Sm3NiAlS7 [P63], at 600 K by r²SCAN -> lattice heat conductivity 1.0 W/mK, lattice thermal conductivity without isotope scattering 1.0 W/mK, phonon thermal conductivity for a grain size of 100 nm 0.84 W/mK, phonon thermal diffusivity Dph 0.52 mm²/s, isochoric heat capacity Cv 1.91 MJ/(m³ K), Cv-weighted anharmonic phonon linewidth as % of frequency 4.6